First-principles data

Formula	System	Functional	Electron affinity (EA) [eV]
HfZrSe₄	sheet, uniaxial ε = +1% along the shortest lattice translation	HSE06	4.9